With LDA on PBEsol geometries, we obtain for randomly placed Sn atoms on Al sites in RuAl (space group Pm-3m) (Al-site fraction 12%, overall site fraction 6.1/100) a Fermi-level DOS per atom of 0.77 states/(eV atom).